We ran HSE06 on a Ge–La defect pair (Ge_Al–La_Al) in α-Al2O3 (space group R-3c, rhombohedral) (charge 0, spin 1/2, about C1 symmetry, nucleus: O with 2 Al at 1.81 to 1.94 Å, 1 Ge at 1.98 Å and 1 La at 2.15 Å, 1.98 Å from the atom with the most spin) (remark: this charge is never the stable one) and found that its net p spin on the atom (in its PAW sphere) is 0.049 electrons.
When an Al–Al defect pair (Al_Hf–Al_Hf) in monoclinic HfO2 (charge -1, spin 1/2, about C1 symmetry, nucleus: O with 1 Al at 1.95 Å and 2 Hf at 2.01 to 2.03 Å, 2.54 Å from the atom with the most spin) is calculated with HSE06 (remark: this charge is never the stable one), the net p spin on the atom (in its PAW sphere) is 0.029 electrons.
We ran HSE06 on B on Ga's site next to Li on Ga's site in wurtzite GaN (space group P63mc) (charge -1, spin 1/2, about C1 symmetry, nucleus: N with 1 B at 1.65 Å and 3 Ga at 2.00 to 2.01 Å, 2.51 Å from the atom with the most spin) and found that its net p spin on the atom (in its PAW sphere) is 0.054 electrons.